DFT-HSE06 run on zincblende GaAs (F-43m), Zn_Ga–Va_As complex, charge -1, spin 1/2, about Cs symmetry, nucleus: As with 4 Ga at 2.44 to 2.52 Å, 5.96 Å from the atom with the most spin, mean of 2 alike (remark: this charge is never the stable one; the isotropic part lacks core polarization; in a test radical the isotropic part was over 25% off the all-electron value) finished: smallest-magnitude principal value of the ⁷⁵As hyperfine tensor = 108 MHz, ⁷⁵As principal hyperfine coupling constant of intermediate magnitude = 110 MHz, ⁷⁵As hyperfine principal component Azz (largest in magnitude) = 132 MHz